Calculated properties

crystal	case	method	remark	E<sub>t</sub> − E<sub>V</sub> (+2/0, m-HfO<sub>2</sub>) [eV]
O vacancy with 2 added H atoms near the monoclinic HfO<sub>2</sub>(001)/amorphous SiO<sub>2</sub> interface	0.5 Å into the monoclinic HfO2 from interface 2	HISS	one site in one model; a nearby site is lower; a lower state of another sort isn't counted; includes a wider rearrangement of the stack; the same calculation in HSE06 missed its lab check	3.57